Computed values

Hf/InGaAs2(001) metal-semiconductor junction by r2SCAN meta-GGA -> interfacial energy per unit area (γ_int) -0.77 J/m2
WIr3/CdS(10-10) metal-semiconductor junction by r2SCAN meta-GGA -> interfacial energy per unit area (γ_int) 1.60 J/m2
PdSn3 on InGaAs2(001) by r2SCAN meta-GGA -> interfacial energy per unit area (γ_int) 0.60 J/m2
CaSi2 on Cd2SeTe(001) by r2SCAN meta-GGA -> interfacial energy per unit area (γ_int) -1.17 J/m2
Sc3RuC4/AlGaAs2(110) metal-semiconductor junction by r2SCAN meta-GGA -> interfacial energy per unit area (γ_int) -0.21 J/m2
Pd3P/6H-SiC(0001) metal-semiconductor junction by r2SCAN meta-GGA -> interfacial energy per unit area (γ_int) 1.09 J/m2
CuAl/GaAs(001) metal-semiconductor junction by r2SCAN meta-GGA -> interfacial energy per unit area (γ_int) 0.94 J/m2
V3Pd/ZnTe(001) metal-semiconductor junction by r2SCAN meta-GGA -> interfacial energy per unit area (γ_int) 1.07 J/m2
Zr2Ni on β-Ga2O3(001) by r2SCAN meta-GGA -> interfacial energy per unit area (γ_int) -3.31 J/m2
Os/4H-SiC(0001) metal-semiconductor junction by r2SCAN meta-GGA -> interfacial energy per unit area (γ_int) 1.97 J/m2
Y5Ge3/AlN(000-1) metal-semiconductor junction by r2SCAN meta-GGA -> interfacial energy per unit area (γ_int) 1.54 J/m2
NiSi/CdSe(000-1) metal-semiconductor junction by r2SCAN meta-GGA -> interfacial energy per unit area (γ_int) 1.36 J/m2